Simulation summary

r2SCAN run on Cd(CN)2 in C2/m finished: heat of formation = 0.46 eV atom⁻¹ [measured: Cd(CN)2 (Pn-3m): formation enthalpy = 162 kJ/mol (298 K)]
r2SCAN+rVV10 run on CaPtO3 in R-3 finished: heat of formation = -1.75 eV atom⁻¹